First-principles data

With ωB97M-V/C-PCM//B3LYP-D4 with no outer waters and a literature proton hydration energy, we obtain for the loss of H⁺ from [NiF(H2O)5]⁺ to give [NiF(OH)(H2O)4] in water (remark: the same calculation in ωB97M-V/SMD missed its lab check) a pKa at 25 °C of 11.4.
Calculations on the ionization of the monoanion [Cu(C2O4)(H2O)]⁻ to the dianion [Cu(C2O4)(OH)]²⁻ and H⁺ in aqueous media (ligand, in any protonation state: oxalate) with r2SCAN-D4/SMD//B3LYP-D4 with 12 explicit outer waters (remark: the same calculation in ωB97M-V/SMD missed its lab check; the method's mean absolute error on like measurements is 2.6 log units) yield a pKa at 25 °C of 8.2.